DFT results

compound, system, theory, remark, transition level above valence band of amorphous InGaZnO4 (+2/+1) [eV]
O vacancy in the vicinity of the a-InGaZnO4/a-SiO2 interface, at a depth of 2.2 Å in amorphous InGaZnO4 from interface 2, TASK, one site in one model; a metastable level in HSE06; the glass itself may hold the carrier; includes a wider rearrangement of the stack; an unsure charge correction; a lower structure may be missing; the same calculation in HSE06 missed its lab check, 2.45